First-principles data

1. Mo4TeSeS6, sheet: SevenNet-l3i5 (machine-learned potential) energy of mixing from Mo2SeS3 and Mo2TeS3 as such sheets 1.953 meV/atom